Formula & Symmetry & Case & Functional & Calculated E$_g$ [eV] & expt. \\
\hline
ordered Hf$_{0.5}$Ti$_{0.5}$C & P4/mmm & - & GGA-PBE & 0.00 & - \\
zinc-blende beryllium sulfide & F-43m & external pressure of 3 GPa & GW (G₀W₀@PBE) & 4.33 & BeS (F-43m) at ambient pressure: band gap = 5.5 eV \\
ScInGaN$_3$ & P3m1 & - & GGA-PBEsol & 1.56 & - \\
HfAlCN & P3m1 & - & GGA-PBE & 0.23 & - \\